MACE-MPA-0 (machine-learned potential) predicts that IrPtNi2Al4 (I4mm) (+3% uniaxial strain along [110]) has an energy relative to the unstrained cell of 1.613 meV/atom and a uniaxial stress, positive in tension of 1.038 GPa.
MACE-MPA-0 (machine-learned potential) predicts that Co2 Ge1 Nb2 Si1 (P$\bar{4}$m2, no. 115) (uniaxially strained by +2.4% along [001]) has an energy relative to the unstrained cell of 5.375 meV/atom and a uniaxial stress, positive in tension of 4.586 GPa.
MACE-MPA-0 (machine-learned potential) gives Fe6 Pd1 Pt1 (Fm$\bar{3}$m, no. 225) (uniaxially strained by +1.5% along [001]) an energy relative to the unstrained cell of 0.414 meV/atom and a uniaxial stress, positive in tension of 0.785 GPa.
PBEsol gives orthorhombic tridymite (silica) (C222$_{1}$, no. 20) (+1.8% [001]/[100] shear strain) an energy relative to the unstrained cell of 0.344 meV/atom and a shear stress of 0.407 GPa.
PET-OMAD-S (machine-learned potential) gives NbRuIrCu (Pmmm) (+1.2% biaxial strain in the (001) plane) an energy relative to the unstrained cell of 4.454 meV/atom and a mean in-plane stress, positive in tension of 4.069 GPa.
PET-OMat-S (machine-learned potential) gives La1 Sb6 Y5 (C2/m, no. 12) (+3% [100]/[010] shear strain) an energy relative to the unstrained cell of 2.621 meV/atom and a shear stress of 0.916 GPa.
PET-MAD-S 1.6 (machine-learned potential) gives Hf3 Nb1 O8 (Cmmm, no. 65) (uniaxially strained by +4.5% along [010], zero transverse strain) an energy relative to the unstrained cell of 38.29 meV/atom and a uniaxial stress, positive in tension of 24.81 GPa.
SCAN+rVV10 gives rock-salt CdS (Fm-3m) (+3.6% biaxial strain in the (111) plane, other dimensions held) an energy relative to the unstrained cell of 29.35 meV/atom and a mean in-plane stress, positive in tension of 6.202 GPa.